First-principles data

rhombohedral RbBrCl2 in R-3m, no. 166 by DFT-PBEsol → mass density 3.323 g cm⁻³, average nearest-neighbor distance 2.645 Å, lattice constant a 5.941 Å, cell parameter along the c axis 11.59 Å, mean bond length between the Rb site and its 8 nearest neighbours 3.446 Å
rock-salt cadmium oxide, -1.2% biaxial strain in the (001) plane by DFT-r2SCAN → mass density 8.279 g cm⁻³, average nearest-neighbor distance 2.325 Å, minimum first-shell coordination distance d_min of O 2.325 Å, longest O–neighbour distance in the first coordination sphere 2.383 Å, strain component in the direction normal to (001) 1.269 %; vs measured: unstrained CdO (rock-salt, Fm-3m): density 8.15 g/cm³
rhombohedral ScAlPAs in R3m, no. 160 by DFT-r2SCAN → mass density 3.023 g cm⁻³, average nearest-neighbor distance 2.471 Å, lattice constant a 4.076 Å, cell parameter along the c axis 40.74 Å, mean bond length between the Sc site and its 4 nearest neighbours 2.557 Å
Br4ICl3 in Imm2 by rVV10 → mass density 3.760 g cm⁻³, average nearest-neighbor distance 2.503 Å, lattice constant a 6.651 Å, unit cell dimension b 16.33 Å, cell parameter along the c axis 4.496 Å, mean Cl–neighbor distance (2 nearest neighbors) 2.516 Å
monoclinic La6Sb2BiAs3 in C2, no. 5 by DFT-r2SCAN → mass density 6.378 g cm⁻³, average nearest-neighbor distance 3.137 Å, lattice constant a 7.846 Å, unit cell dimension b 13.58 Å, cell parameter along the c axis 7.837 Å, angle between the a and c axes of the conventional cell 109.6 deg
tetragonal Sc3RuCu2 in P4/mmm, no. 123 by DFT-r2SCAN → mass density 5.986 g cm⁻³, average nearest-neighbor distance 2.777 Å, lattice constant a 3.223 Å, cell parameter along the c axis 9.692 Å, mean bond length between the Cu site and its 14 nearest neighbours 2.993 Å
orthorhombic Ca2Cu2In in Immm, no. 71 by DFT-r2SCAN → mass density 4.801 g cm⁻³, average nearest-neighbor distance 2.766 Å, lattice constant a 4.367 Å, unit cell dimension b 5.714 Å, cell parameter along the c axis 8.928 Å, mean bond length between the Cu site and its 3 nearest neighbours 2.636 Å
orthorhombic palladium ditelluride in Pnnm, no. 58 by DFT-r2SCAN → mass density 7.730 g cm⁻³, average nearest-neighbor distance 2.761 Å, lattice constant a 5.527 Å, unit cell dimension b 6.765 Å, cell parameter along the c axis 4.155 Å, mean bond length between the Pd site and its 6 nearest neighbours 2.768 Å; vs measured: PdTe2 (CdI2 type, P-3m1): density 8.29 g/cm³ (polycrystal)
Y3InAg2 in P-3m1 by DFT-PBEsol → mass density 6.936 g cm⁻³, average nearest-neighbor distance 3.075 Å, lattice constant a 5.107 Å, cell parameter along the c axis 6.331 Å, mean Ag–neighbor distance (8 nearest neighbors) 3.131 Å, mean In–neighbor distance (8 nearest neighbors) 3.179 Å
monoclinic MgMn5SSe5 in Cm, no. 8 by DFT-HSE06 (remark: not the ground state) → mass density 4.985 g cm⁻³, average nearest-neighbor distance 2.683 Å, lattice constant a 6.665 Å, unit cell dimension b 11.55 Å, cell parameter along the c axis 6.662 Å, angle between the a and c axes of the conventional cell 109.4 deg
RbLuS2 in P63/mmc by DFT-r2SCAN → mass density 5.163 g cm⁻³, average nearest-neighbor distance 2.859 Å, lattice constant a 3.971 Å, cell parameter along the c axis 15.29 Å, mean bond length between the Lu site and its 6 nearest neighbours 2.711 Å
rhombohedral lanthanum oxide in R-3c, no. 167 by DFT-r2SCAN → mass density 6.138 g cm⁻³, average nearest-neighbor distance 2.401 Å, lattice constant a 6.251 Å, cell parameter along the c axis 15.63 Å, shortest La nearest-neighbor distance 2.401 Å; vs measured: La2O3 (P-3m1): density 6560 kg/m³
tetragonal Pb4SbSe2Br in I4/mmm, no. 139 by DFT-r2SCAN → mass density 7.806 g cm⁻³, average nearest-neighbor distance 3.104 Å, lattice constant a 6.320 Å, cell parameter along the c axis 12.66 Å, mean Pb–neighbor distance (6 nearest neighbors) 3.163 Å
monoclinic Cs3RbCu2AsP in Pm, no. 6 by DFT-r2SCAN → mass density 4.495 g cm⁻³, average nearest-neighbor distance 2.908 Å, lattice constant a 6.368 Å, unit cell dimension b 6.311 Å, cell parameter along the c axis 7.065 Å, angle between the a and c axes of the conventional cell 111.1 deg
B4AsP3 in P-43m by DFT-r2SCAN → mass density 3.613 g cm⁻³, average nearest-neighbor distance 1.982 Å, lattice constant a 4.595 Å, mean P–neighbor distance (4 nearest neighbors) 1.973 Å, mean As–neighbor distance (4 nearest neighbors) 2.040 Å
Na2YAgIBr5 in P1 by DFT-PBEsol → mass density 3.996 g cm⁻³, lattice constant a 7.296 Å
tetragonal Hf2RuN3 in I4/mmm, no. 139 by DFT-PBEsol → mass density 12.60 g cm⁻³, average nearest-neighbor distance 2.137 Å, lattice constant a 3.152 Å, cell parameter along the c axis 13.27 Å, mean bond length between the Ru site and its 6 nearest neighbours 2.228 Å
trigonal Ga3AlN3P in P3m1, no. 156 by DFT-r2SCAN → mass density 4.847 g cm⁻³, average nearest-neighbor distance 1.975 Å, lattice constant a 3.329 Å, cell parameter along the c axis 11.04 Å, average distance from the Ga site to its first coordination shell 2.002 Å
orthorhombic Pt2PdSi in Fmmm, no. 69 by DFT-r2SCAN → mass density 15.01 g cm⁻³, average nearest-neighbor distance 2.489 Å, lattice constant a 7.669 Å, unit cell dimension b 7.676 Å, cell parameter along the c axis 7.887 Å, mean bond length between the Si site and its 12 nearest neighbours 2.755 Å
ScAu2Cd in Fm-3m by DFT-PBEsol → mass density 12.47 g cm⁻³, average nearest-neighbor distance 2.878 Å, lattice constant a 6.646 Å, mean bond length between the Sc site and its 8 nearest neighbours 2.878 Å
orthorhombic sodium bismuth titanate in Imm2, no. 44 by DFT-r2SCAN → mass density 6.092 g cm⁻³, average nearest-neighbor distance 1.981 Å, lattice constant a 5.508 Å, unit cell dimension b 7.552 Å, cell parameter along the c axis 5.553 Å, mean bond length between the Ti site and its 6 nearest neighbours 1.971 Å; vs measured: Na0.5Bi0.5TiO3 (alloy, rhombohedral perovskite, R3c): density 6.01 g/cm³ (ceramic, X-ray density, powder XRD Rietveld)
Ca3Cd2Sb4 in C2/m by DFT-r2SCAN → mass density 5.312 g cm⁻³, average nearest-neighbor distance 2.996 Å, lattice constant a 16.63 Å, unit cell dimension b 4.619 Å, cell parameter along the c axis 7.365 Å, angle between the a and c axes of the conventional cell 113.2 deg
tetragonal Rh3Si in P4/mmm, no. 123 by DFT-PBEsol → mass density 10.65 g cm⁻³, average nearest-neighbor distance 2.522 Å, lattice constant a 2.784 Å, cell parameter along the c axis 6.774 Å, average distance from the Rh site to its first coordination shell 2.710 Å
tetragonal InGe in P4/mmm, no. 123 by DFT-r2SCAN → mass density 6.976 g cm⁻³, average nearest-neighbor distance 3.099 Å, lattice constant a 3.323 Å, cell parameter along the c axis 4.042 Å, mean bond length between the Ge site and its 12 nearest neighbours 3.174 Å
triclinic Sn3PtS4Se2Te2 in P1, no. 1 by r²SCAN+D3(BJ) → mass density 6.058 g cm⁻³, average nearest-neighbor distance 2.552 Å, lattice constant a 6.534 Å, unit cell dimension b 7.083 Å, cell parameter along the c axis 7.549 Å, mean Pt–neighbor distance (6 nearest neighbors) 2.526 Å
monoclinic Ta2WCN2 in Pm, no. 6 by DFT-r2SCAN → mass density 14.35 g cm⁻³, average nearest-neighbor distance 2.076 Å, lattice constant a 5.163 Å, unit cell dimension b 2.887 Å, cell parameter along the c axis 5.227 Å, angle between the a and c axes of the conventional cell 119.5 deg
Na2LiInBr2Cl4 in P1 by DFT-r2SCAN → mass density 2.937 g cm⁻³, average nearest-neighbor distance 2.596 Å, lattice constant a 6.714 Å, unit cell dimension b 6.732 Å, cell parameter along the c axis 7.680 Å, mean Br–neighbor distance (4 nearest neighbors) 2.877 Å
monoclinic CoGe2I6 in C2/m, no. 12 by r²SCAN+rVV10 → mass density 5.223 g cm⁻³, average nearest-neighbor distance 2.879 Å, lattice constant a 15.48 Å, unit cell dimension b 4.146 Å, cell parameter along the c axis 9.965 Å, angle between the a and c axes of the conventional cell 106.3 deg
tetragonal Zr2GeSnO8 in I-4, no. 82 by DFT-r2SCAN → mass density 6.314 g cm⁻³, average nearest-neighbor distance 1.922 Å, lattice constant a 4.991 Å, cell parameter along the c axis 10.60 Å, mean bond length between the Sn site and its 4 nearest neighbours 1.979 Å
tetragonal Cd2SbI in I-42d, no. 122 by DFT-HSE06 → mass density 5.107 g cm⁻³, average nearest-neighbor distance 2.841 Å, lattice constant a 6.688 Å, cell parameter along the c axis 13.77 Å, mean Sb–neighbor distance (4 nearest neighbors) 2.744 Å
monoclinic titanium aluminide in Cm, no. 8 by DFT-r2SCAN → mass density 3.844 g cm⁻³, average nearest-neighbor distance 2.719 Å, lattice constant a 10.47 Å, unit cell dimension b 3.135 Å, cell parameter along the c axis 6.183 Å, angle between the a and c axes of the conventional cell 107.2 deg; vs measured: TiAl (γ, P4/mmm): density 3.7 g/cm³
tetragonal Mn3PtP in P-4m2, no. 115 by DFT-PBEsol → mass density 8.391 g cm⁻³, average nearest-neighbor distance 2.299 Å, lattice constant a 3.988 Å, cell parameter along the c axis 4.864 Å, mean bond length between the P site and its 6 nearest neighbours 2.263 Å